Simulation summary

Task: estimate the r²SCAN result for the V_Nb⁰ defect in hexagonal tantalum niobium carbide TaNbC₂ in P6̄m2, hexagonal (32-atom cell, from the pure elements) (remark: doubtful).
Answer: defect formation energy 4.60 eV

Task: estimate the vdW-DF-cx result for fluorite-type PtGa₂ in Fm3̄m, cubic (remark: doubtful).
Answer: density of states N(E) averaged over approximately EF ± 0.4 eV 0.439 states/eV per atom

Task: estimate the HSE03 result for NaCl-type SnSe(110) (6.3 Å film).
Answer: electron work function 4.20 eV
In the lab, SnSe (Pnma) shows a work function of 3.9 eV.

Q: What does PET-MAD-S 1.6 (machine-learned potential) give for orthorhombic tantalum niobium phosphide TaNb₅P₆ in Imm2, orthorhombic?
A: The isotropic shear modulus μ (Hill approximation) is 99.20 GPa, the Young's modulus (Voigt–Reuss–Hill average) is 249.1 GPa, the Hill-averaged Poisson ratio is 0.255, the longitudinal wave velocity of the polycrystalline aggregate is 6.468 km s⁻¹, the vt (polycrystal) is 3.708 km s⁻¹ and the Debye temperature from elastic constants is 487.2 K.

Q: What does PBE give for the (10-10) surface of ZnNiTe2 in P-3m1 (11.0 Å film)?
A: The density of states N(E) averaged over approximately EF ± 0.2 eV is 0.643 states/eV per atom.

Q: What does PBEsol give for tetragonal Si₃C₂Ge in I4̄m2, tetragonal (remark: without LO-TO splitting)?
A: The ω_max(Γ) is 742 cm^-1.

Q: What does LDA give for a neutral O vacancy (next to 6 Zn) in MgZnO2 in P-3m1 (48-atom cell, from the pure elements) (remark: doubtful: it includes the strain energy of another functional's geometry)?
A: The defect formation energy is 5.20 eV.

Task: estimate the PBE result for tetragonal Fe-Co-Mn-Ni compound FeCoMnNi(110) in P4mm, tetragonal (4.1 Å film).
Answer: electron work function 4.59 eV

Task: estimate the PBE+D3(BJ) result for a sheet of NiSe in P4/nmm (3 layers).
Answer: energy of cleavage 0.89 J m-2

Task: estimate the PBE result for a film with its surfaces parallel to the (0001) planes of Fe-Ni compound Fe₃Ni₂ (about 8 Å thick ({111} on the underlying cubic axes), with Mo for the outermost Fe) (remark: doubtful).
Answer: density of states N(E) averaged over approximately EF ± 0.2 eV 1.139 states/eV per atom, spin polarization near EF -16.41 % and maximum atom-resolved spin moment 2.444 μB

Task: estimate the PBE result for the (100) surface of SnSi2Ge3 in I-4m2 (8.1 Å film, hydrogen-capped).
Answer: ionization potential 4.32 eV

Q: What does r²SCAN give for Si3C in R3m?
A: The formation energy from the elements is 0.28 eV/atom.